First-principles data

chd adsorbed on Ir(111) precovered with 1.9 hfac per nm², 1.61 nm² cell, chd: 1,3-cyclohexadiene, hfac: hexafluoroacetylacetonate
functional: RPBE//rev-vdW-DF2
remark: the same calculation in rev-vdW-DF2 missed its lab check on clean surfaces
adsorption energy (negative values indicate binding): -0.09 eV

BH3 adsorbed on Cl-precovered Ru(0001) with 6.9 Cl atoms per nm², 1.02 nm² cell
functional: RPBE//rev-vdW-DF2
remark: the same calculation in rev-vdW-DF2 missed its lab check on clean surfaces
adsorption energy (negative values indicate binding): -0.79 eV
shift in adsorption energy vs. the clean surface (positive if weaker): 1.58 eV

aniline adsorbed on GaN(0001), with H on three in four of the top Ga atoms, coverage 0.95 per nm², intact
functional: rev-vdW-DF2//r2SCAN+rVV10
remark: not checked against measurements; the slab has an unscreened polarization field; a bond of the surface opens
E_ads (negative for stable adsorption): -1.65 eV